{"formula": "rhombohedral AgAsO8S2", "sg": "R-3", "xc": "r²SCAN", "S–O nearest-neighbor distance [Å]": 1.45, "As–O nearest-neighbor distance [Å]": 2.14, "Ag–O nearest-neighbor distance [Å]": 2.81}
{"formula": "monoclinic Ca2Mg3Zn4", "sg": "C2/m", "xc": "r²SCAN", "NN Zn–Zn separation [Å]": 2.43, "Mg–Zn nearest-neighbor distance [Å]": 2.77, "Ca–Zn nearest-neighbor distance [Å]": 3.05}